Computed values

CsAgZnCl₅ (C2/c) | r2SCAN+rVV10 | mean Bader basin volume (Cs): 37.3 Å³ | mean Bader basin volume (Ag): 17.2 Å³ | mean Bader basin volume (Zn): 12.6 Å³ | mean Bader basin volume (Cl): 31.7 Å³
YAl₈ (I4/mmm) | r2SCAN | mean Bader basin volume (Y): 15.9 Å³ | mean Bader basin volume (Al): 18.0 Å³
ScRu4Sn3 (I4/mmm) | r2SCAN | mean Bader basin volume (Sc): 9.7 Å³ | mean Bader basin volume (Ru): 18.3 Å³ | mean Bader basin volume (Sn): 15.7 Å³
C₃₂H₂₆N₂O₂S₄ (P-1) | r2SCAN+rVV10 | mean Bader basin volume (C): 9.6 Å³ | mean Bader basin volume (H): 6.5 Å³ | mean Bader basin volume (O): 18.3 Å³ | mean Bader basin volume (N): 10.5 Å³ | mean Bader basin volume (S): 28.2 Å³
FeCoRh (I4mm) | r2SCAN | mean Bader basin volume (Fe): 10.4 Å³ | mean Bader basin volume (Co): 11.2 Å³ | mean Bader basin volume (Rh): 15.9 Å³
Sr5Sn4 (C2/m) | r2SCAN | mean Bader basin volume (Sr): 23.5 Å³ | mean Bader basin volume (Sn): 51.6 Å³
La2Pt6P3 (I41/amd) | r2SCAN | mean Bader basin volume (La): 19.1 Å³ | mean Bader basin volume (Pt): 19.9 Å³ | mean Bader basin volume (P): 14.2 Å³
YSnGe₂ (P4/mmm) | r2SCAN | mean Bader basin volume (Y): 15.7 Å³ | mean Bader basin volume (Sn): 25.0 Å³ | mean Bader basin volume (Ge): 23.4 Å³